Formula, Space group, System, Functional, Remark, Result
non-crystalline InGaZnO₄ formed by cooling at 270 kelvin per picosecond, -, "O atom (bonded to 2 In and 1 Ga; to 2 In and 2 Ga without the defect; 3.14 Å from the defect) at an O vacancy holding two H (charge 0; as two H on metals; the missing O was bonded to 1 In, 1 Ga and 2 Zn; nearest metals Ga at 1.9 Å, Zn at 2.1 Å, Zn at 3.1 Å, In at 3.3 Å and In at 3.4 Å)", HSE06 on r2SCAN geometries, such values missed their lab check; a learned potential made the glass; includes a lasting rearrangement of the glass, NQCC C_Q for ¹⁷O 4.78 MHz
perovskite-phase BiAlO₃, -, "sp. gr. R3c, zero applied stress, pseudo-cubic basis with c ≥ b ≥ a", DFT-LDA, "the same calculation in r2SCAN+rVV10 missed its lab check; the cell is polar, so this may be a frozen ferroelectric's response", "a-axis soft-mode frequency 86 cm-1; soft TO mode frequency for E ∥ b 86 cm-1; ω_soft (E ∥ c) 86 cm-1; soft-mode fraction of the ionic dielectric tensor component ε_ion,aa 0.27; fraction of the b-axis ionic permittivity due to the soft mode 0.21; c-axis soft-mode contribution normalized to the c-axis ionic dielectric constant 0.21"
"amorphous WO₃, OH coverage 4.1 nm⁻² (native WOx model)", -, "reaction Hf(MeCp)2Me2 → Hf(MeCp)2Me* + Me* (Hf(MeCp)2Me2 = dimethylbis(methylcyclopentadienyl)hafnium), lateral cell area 1.46 nm², under 10 Pa of gas", transition-state theory on r2SCAN+rVV10, this method missed its lab check on sticking probabilities; one patch of a glass that a learned potential made; with estimated vibrations, "lg(A/s⁻¹) for the forward reaction of the adsorbed reactant, T = 250 °C 11.9; log k (base 10, k in s⁻¹) for the surface reaction from the adsorbed state at 250 °C 4.5"
ordered Hf₀.₅Zr₀.₅O₂, "Pc, No. 7", "fluorine–tungsten complex (F(O)–W(Hf)), ordered alloy, lowest-energy configuration for each charge state", HSE06 hybrid DFT, the supercell may bias an open shell's anisotropy; not checked against measurements, "change in defect formation energy at -1.5% volumetric strain under hydrostatic deformation, charge state 0 70 meV; change in defect formation energy at +1.5% volumetric strain under hydrostatic deformation, charge state 0 -75 meV; strain-induced shift in formation energy under -2% in-plane biaxial strain on (001), charge state q = 0 33 meV; strain-induced shift in formation energy under +2% in-plane biaxial strain on (001), charge state q = 0 -108 meV; change in defect formation energy at -1% strain under uniaxial stress along [100], charge state 0 22 meV; change in defect formation energy at +1% strain under uniaxial stress along [100], charge state 0 -30 meV"
the gas-phase dissociation C6F12O⁺ → CF3CFC(O)CF(CF3)2 + F⁺, -, parent molecule: perfluoro(2-methyl-3-pentanone), ωB97M-V//ωB97X-D3(BJ), not checked against measurements, E_diss at 0 K 10.90 eV
(011̄2) surface of InF₃, -, "reaction In(acac)* + F* + Sn(acac)2(g) → In(acac)2* + SnF(acac)(g) at a top In atom (originally bonded to 6 F), 1.17 nm² supercell", rev-vdW-DF2//r2SCAN+rVV10, not checked against measurements; a state may be metastable; crowded by its periodic images, reaction energy of ligand uptake -0.13 eV
a 5-layer stack of WS2 in AbA BaB CbC BaB AbA stacking, -, "sites lettered from the bottom, anions in capitals", DFT-LDA, not checked against measurements, VB edge position relative to E_vac on the upper side -5.309 eV; conduction band edge Ec relative to the vacuum level on the upper side -4.356 eV
gas-phase reaction HfCl₃(NiPr₂)⁻ → HfCl₂(NiPr₂) + Cl⁻, -, -, ωB97M-V//ωB97X-D3(BJ), not checked against measurements, E_diss at 0 K 2.44 eV
amorphous Si₃N₄ with 4.3 NH₂/nm² and 4.3 NH/nm², -, "band of the antisymmetric Si-N stretch of NH bonded to two Si (one mode per cell), 1.2 nm² surface cell", r2SCAN+rVV10, "not checked against measurements; one small patch, and a learned potential made the glass", IR band intensity per simulation cell (electric field along the surface normal) 0.0 km/mol
H_i near the a-ZrO₂/a-Al₂O₃ interface, -, "z = 5.8 Å into a-ZrO₂ (z = 0 at interface 2), nearest bonded atoms 1 O at q = +1 and 2 Zr at q = -1", HSE06 hybrid DFT, one site in one model, "net spin magnetic moment in charge state -1 0.00 μB; shortest interatomic distance from the H atom to a bonded neighbour, Zr, charge state -1 2.007 Å; IAO-based partial atomic charge on H at total charge -1 -0.26 e"
pristine CoSi₂(111) terminated by a complete Si–Co–Si triple layer, -, "surface Co atom (bonded to 7 Si, and to C of the adsorbate; 0.5 Å below the adsorbate-free surface's top heavy atom) beside intact adsorbed CH2, adsorption density 0.91 nm⁻²", PBEsol ΔSCF on r2SCAN+rVV10 geometries, "its lab check passed, but had no case like this", Co 2p3/2 core-level shift with respect to the substrate line -0.16 eV
VSi₂ (vanadium disilicide), "P6₂22, No. 180", "isolated 0.84 nm thick (0001) slab, 4 monolayers", RPBE on rescaled r2SCAN geometries, -, maximum magnetic moment per atomic site 1.17 μB; minimum local magnetic moment (negative if antiparallel to the largest) -0.01 μB; sum of local magnetic moments per 12-atom cell 2.60 μB